When CH3CH2CH2CH3 adsorbed on the Co/Si-terminated CoSi(100) surface is calculated with optB88-vdW//rev-vdW-DF2 (remark: the same calculation in rev-vdW-DF2 missed its lab check), the surface binding energy of the adsorbate, Eb (negative if bound) is -0.64 eV and the formation energy referenced to gas-phase CH4 and H2 is 1.32 eV.
We ran ωB97M-V//r2SCAN+rVV10 on TiCl4 on an a-Ta2O5 surface with an OH density of 4.7 nm⁻² (intact molecule, surface coverage 0.79 nm^-2) (remark: not checked against measurements; distant slab atoms move, so it may depend on the cell's size; one small patch, and a learned potential made the glass; the surface is metastable, as it has a lower form) and found that its adsorption energy, negative when adsorption is favourable is -1.58 eV.
When Cr(CO)6 at the mono-H-terminated Si(111) surface, one H per topmost Si (intact molecule, surface coverage 0.87 nm^-2) is calculated with RPBE-D3//r2SCAN+rVV10 (remark: not checked against measurements), the adsorption energy, negative when adsorption is favourable is -0.31 eV.
We ran HSE06-D3//r2SCAN+rVV10 on AlMe2Cl adsorbed on bare rutile TiO2(110) (intact molecule, surface coverage 0.87 nm^-2) (remark: not checked against measurements; depends on the slab's thickness; counts from the monomer, though the vapour can be largely dimers) and found that its adsorption energy, negative when adsorption is favourable is -2.27 eV.
We ran r2SCAN+rVV10 on benzaldehyde adsorbed on amorphous Al2O3 with 7.2 OH per nm² (intact molecule, surface coverage 0.90 nm^-2) (remark: not checked against measurements; one small patch, and a learned potential made the glass; the surface is metastable, as it has a lower form) and found that its adsorption energy, negative when adsorption is favourable is -1.21 eV.
When acetylacetone (enol) adsorbed on chlorinated monoclinic HfO2(-111), with 2.3 terminal Cl and 6.9 bridging Cl per nm² (intact molecule, surface coverage 0.76 nm^-2) is calculated with RPA@PBEsol//r2SCAN+rVV10 (remark: not checked against measurements), the adsorption energy, negative when adsorption is favourable is -0.47 eV.
When CH2NCCH adsorbed on the Al/Co-terminated CoAl(110) surface is calculated with RPBE//rev-vdW-DF2 (remark: the same calculation in rev-vdW-DF2 missed its lab check), the surface binding energy of the adsorbate, Eb (negative if bound) is -2.23 eV and the ΔE_form with CH4, NH3 and H2 gases as the energy reference is 5.24 eV.
When CO2 on O-precovered Rh(111) (9.9 O/nm²) (slab area 1.01 × 10⁻¹⁴ cm² per cell) is calculated with RPBE//rev-vdW-DF2 (remark: the same calculation in rev-vdW-DF2 missed its lab check on clean surfaces; the search may have missed a lower arrangement of the layer), the surface binding energy of the adsorbate, Eb (negative if bound) is 0.11 eV and the change in adsorption energy relative to the clean surface (positive = weaker binding) is 0.01 eV.